Simulation summary

hydroxylated wurtzite ZnO(0001), with 5.6 bridging OH per nm², reaction O-[C3H9Si]* + MoO2Cl2 → O-MoOCl2(O[C3H9Si])* at a full inhibitor layer of (dimethylamino)trimethylsilane (bound by SiMe3(NMe2) + H* → SiC3H9* + C2H7N; 2.8 per nm²), 1.44 nm² cell by r²SCAN+rVV10 (remark: other bonds change too; the polar slab has an unscreened field) -> shorter forming-or-breaking Si-O distance at the TS 1.89 Å, max of the two reacting Si-O distances at the TS 2.11 Å, TS bond length of the reacting Mo–O pair 1.82 Å